| crystal | space group | system | functional | remark | result |
|---|---|---|---|---|---|
| NaCl-type LuS | - | - | PBE | - | mean density of states in a window of roughly ±0.2 eV centred on E_F 0.406 states/eV per atom; average v_F 9.514 10⁵ m/s |
| Zr2Nb3CN4 | Cm | neutral Nb_Zr (next to 6 N), calculated in a cell of 30 atoms | vdW-DF2 | - | mean density of states in a window of roughly ±0.4 eV centred on E_F 0.357 states/eV per atom |
| TiMoCo | Ima2 | Zn substituting for Co, 1 in 8 | r²SCAN | doubtful: it includes the strain energy of another functional's geometry | substitution energy 0.60 eV |
| ordered Li3OCl0.5Br0.5 | P4/mmm | Ni_Li (site 2 of 3), 1 of 18 replaced | r2SCAN+rVV10 | doubtful: it includes the strain energy of another functional's geometry | substitution energy 3.12 eV |
| LiInTi2O6 | R3 | - | PBEsol | - | lattice parameter a 5.101 Å; lattice parameter c 14.26 Å |
| RuCuAl4 | I422 | (100) surface, 6.0 Å film | vdW-DF-cx | doubtful: it includes the strain energy of another functional's geometry | surface energy per unit area 1.93 J m⁻² |
| W6Re | P-1 | - | LDA | - | mean density of states in a window of roughly ±0.4 eV centred on E_F 0.630 states/eV per atom |
| ordered Ga0.25Al0.75P0.5As0.5 | Pm | Si_As (next to 4 Al), doped with 25% silicon | r²SCAN | - | calculated maximum gap around the Fermi energy 1.016 eV; calculated HOMO-LUMO gap 0.000 eV |